First-principles data

r2SCAN molecular dynamics run on clean (-111) surface of monoclinic HfO2, one impact of a neutral 50 eV Kr atom, along the surface normal, aiming point 0.1 Å from the uppermost Hf atom, trajectory missing O at the top by 1.69 Å and Hf 0.9 Å below the top by 0.10 Å, 0 K slab, depth d > 0 below the host's highest atom, d < 0 above it (remark: one trajectory, not a mean) finished: kinetic energy of the slab (at 1.2 fs) = 0.00 eV, kinetic energy of the slab (at 7.3 fs) = 0.00 eV, kinetic energy of the slab (at 13.3 fs) = 0.00 eV, kinetic energy of the slab (at 19.4 fs) = 0.04 eV, kinetic energy of the slab (at 25.7 fs) = 0.45 eV, kinetic energy of the slab (at 33.2 fs) = 11.21 eV